DFT results

LDA run on wurtzite AlSb (space group P63mc) finished: calculated band gap = 1.06 eV [lab value: AlSb (F-43m): band gap 1.63 eV (300 K)]
rSCAN run on Be4SeTe3 (space group P-4m2) finished: calculated smallest direct gap = 2.219 eV